First-principles data

GGA-PBE run on HfGeO4 (Cmmm), (100) surface, 13.1 Å film finished: calculated band gap E_g = 1.08 eV
LDA run on Mg3Sn(0001) slab (P63/mmc), d_slab = 5.2 Å (remark: doubtful) finished: electronic DOS in a window of about ±0.2 eV centered on the Fermi energy = 0.556 states/eV per atom
GGA-PBE run on CoCuSi2 (Pmn21) finished: electronic DOS in a window of about ±0.2 eV centered on the Fermi energy = 0.389 states/eV per atom
GGA-PBE run on K2PtH4 (I4/mmm), (100) surface, 14.2 Å film finished: valence band maximum below the vacuum level = 4.69 eV
LDA run on VReSe3S, isolated sheet (remark: doubtful) finished: valence band maximum below the vacuum level = 5.29 eV
GGA-PBE run on ZnZrF6 (Fm-3m), neutral Zr vacancy, 32-atom cell finished: calculated max. energy gap near E_F = 5.638 eV, calculated gap between the highest occupied and lowest unoccupied levels = 0.000 eV
HSE run on GeSb2STe3 (R3m) (remark: doubtful: the gap is so narrow that the bands may be crossed or inverted) finished: calculated E_g (direct) = 0.046 eV
GGA-PBE run on M'-YTaO4(010) slab, d_slab = 16.6 Å finished: EA = 3.39 eV